formula	space group	method	remark	net magnetic moment [μB per atom]
Ga2Sb4O9	P-421c	r2SCAN+rVV10	-	0.0
InNi2La2	Cmmm	DFT (r2SCAN)	-	0.0
PdNi5	Cmmm	DFT (r2SCAN)	-	0.7
HfV3O6	R3	DFT (r2SCAN)	the magnetic order is undecided	0.0
Pt16Mg7Ca6	Fm-3m	DFT (r2SCAN)	-	0.0
ZnY2Te4	Pnma	hybrid DFT (HSE06)	-	0.0
TlLi2CsSiO4	Ima2	r2SCAN+rVV10	-	0.0
V3O4	Fd-3m	DFT (r2SCAN)	the magnetic order is undecided	0.0